DFT results

DFT-HSE06 predicts that a (101)-oriented tetragonal SrYSe2F surface [P4/nmm] (7.8 Å thin film) has a ⟨dNN⟩ of 2.592 Å, a film thickness t from the outermost nuclear positions of 6.513 Å and a smallest interatomic separation of 2.328 Å.
DFT-PBEsol predicts that a thin (001)-oriented layer of Sr2Sn (thickness ≈ 10 Å, Ca substituted for the outermost Sr) has a ⟨dNN⟩ of 3.252 Å, an out-of-plane distance between the outermost atoms of 7.730 Å and a shortest interatomic distance between a substituted site and the remainder of the film of 3.182 Å.
DFT-r2SCAN predicts that a (100)-oriented tetragonal Ta4Ir surface [I4/m] (3.6 Å thin film) has a ⟨dNN⟩ of 2.658 Å, a film thickness t from the outermost nuclear positions of 2.277 Å and a smallest interatomic separation of 2.624 Å.
DFT-r2SCAN predicts that a (11-20)-oriented hexagonal SrCuAs surface [P-6m2] (8.3 Å thin film) has a ⟨dNN⟩ of 2.564 Å, a film thickness t from the outermost nuclear positions of 6.343 Å and a smallest interatomic separation of 2.296 Å.
DFT-r2SCAN predicts that a (001)-oriented orthorhombic Sc3BiTe2 surface [Immm] (12.4 Å thin film) has a ⟨dNN⟩ of 2.911 Å, a film thickness t from the outermost nuclear positions of 10.84 Å and a smallest interatomic separation of 2.830 Å.
DFT-r2SCAN gives a (110)-oriented cubic ScHfRhCo surface [F-43m] (11.2 Å thin film) a ⟨dNN⟩ of 2.693 Å, a film thickness t from the outermost nuclear positions of 9.304 Å and a smallest interatomic separation of 2.596 Å.
DFT-PBEsol predicts that a (11-20) film of TiVC2 (about 7 Å thick (on the ordered crystal's own axes), with W for the outermost V) has a ⟨dNN⟩ of 1.954 Å, an out-of-plane distance between the outermost atoms of 6.194 Å and a shortest interatomic distance between a substituted site and the remainder of the film of 2.054 Å.
DFT-r2SCAN predicts that a (100)-oriented orthorhombic Zr2ZnN surface [Cmcm] (6.5 Å thin film) has a ⟨dNN⟩ of 2.272 Å, a film thickness t from the outermost nuclear positions of 5.127 Å and a smallest interatomic separation of 2.078 Å.
DFT-r2SCAN gives a (010)-oriented orthorhombic Pt5Pd4 surface [Immm] (12.4 Å thin film) a ⟨dNN⟩ of 2.703 Å, a film thickness t from the outermost nuclear positions of 11.20 Å and a smallest interatomic separation of 2.678 Å.
DFT-r2SCAN gives a (100)-oriented tetragonal Mo4Cr3 surface [I4/mmm] (7.5 Å thin film) a ⟨dNN⟩ of 2.460 Å, a film thickness t from the outermost nuclear positions of 5.971 Å and a smallest interatomic separation of 2.326 Å.
DFT-HSE06 predicts that a (0001)-oriented hexagonal Ca3InN3 surface [P63/m] (10.0 Å thin film) has a ⟨dNN⟩ of 2.234 Å, a film thickness t from the outermost nuclear positions of 8.113 Å and a smallest interatomic separation of 2.094 Å.
rVV10 gives a sheet of Ti2Sn3SSe9 [Cm] (2 layers) a ⟨dNN⟩ of 2.618 Å, an out-of-plane distance between the outermost atoms of 9.675 Å and an average interlayer spacing of 6.128 Å.
DFT-r2SCAN gives a (101)-oriented tetragonal CuAl2Se4 surface [I-42m] (9.5 Å thin film) a ⟨dNN⟩ of 2.337 Å, a film thickness t from the outermost nuclear positions of 8.917 Å and a smallest interatomic separation of 2.281 Å.
DFT-r2SCAN gives the (11-20) surface of ScNbN2 [P63/mmc] (4.6 Å film) a ⟨dNN⟩ of 2.018 Å, a film thickness t from the outermost nuclear positions of 3.074 Å and a smallest interatomic separation of 1.928 Å.
DFT-HSE06 gives a (010)-oriented orthorhombic HfTi2SiO8 surface [Cmm2] (9.7 Å thin film) a ⟨dNN⟩ of 1.843 Å, a film thickness t from the outermost nuclear positions of 8.782 Å and a smallest interatomic separation of 1.739 Å.
DFT-r2SCAN predicts that the (010) surface of Au4Sn2Bi3 [C2/m] (6.3 Å film) has a ⟨dNN⟩ of 2.791 Å, a film thickness t from the outermost nuclear positions of 4.937 Å and a smallest interatomic separation of 2.683 Å.
DFT-r2SCAN predicts that a (010)-oriented orthorhombic CaNiAl surface [Pbcm] (11.2 Å thin film) has a ⟨dNN⟩ of 2.567 Å, a film thickness t from the outermost nuclear positions of 10.37 Å and a smallest interatomic separation of 2.322 Å.
DFT-HSE06 predicts that a (10-10)-oriented trigonal Li3LaAs2 surface [P-3m1] (14.9 Å thin film) has a ⟨dNN⟩ of 2.617 Å, a film thickness t from the outermost nuclear positions of 13.79 Å and a smallest interatomic separation of 2.385 Å.
DFT-PBEsol gives a (100)-oriented tetragonal KNaGdTaO5 surface [P4/nmm] (11.3 Å thin film) a ⟨dNN⟩ of 2.079 Å, a film thickness t from the outermost nuclear positions of 12.30 Å and a smallest interatomic separation of 1.828 Å.
HSE06+D3 gives a freestanding sheet of rhombohedral Bi2Te3 [R3m] (thickness of 2 layers) a ⟨dNN⟩ of 3.083 Å, an out-of-plane distance between the outermost atoms of 18.24 Å and an average interlayer spacing of 10.68 Å.
DFT-r2SCAN predicts that the (100) surface of In3Al2P5 [C2] (9.0 Å film) has a ⟨dNN⟩ of 2.410 Å, a film thickness t from the outermost nuclear positions of 8.024 Å and a smallest interatomic separation of 2.253 Å.
DFT-r2SCAN gives a (10-10)-oriented hexagonal ScCuIn surface [P-62m] (19.0 Å thin film) a ⟨dNN⟩ of 2.719 Å, a film thickness t from the outermost nuclear positions of 17.64 Å and a smallest interatomic separation of 2.648 Å.
DFT-r2SCAN gives a (110)-oriented tetragonal RhPdZnGa surface [P4mm] (10.7 Å thin film) a ⟨dNN⟩ of 2.547 Å, a film thickness t from the outermost nuclear positions of 8.946 Å and a smallest interatomic separation of 2.451 Å.
DFT-r2SCAN predicts that the (100) surface of SrZn2Al2 [I4/mmm] (6.3 Å film) has a ⟨dNN⟩ of 2.685 Å, a film thickness t from the outermost nuclear positions of 4.372 Å and a smallest interatomic separation of 2.445 Å.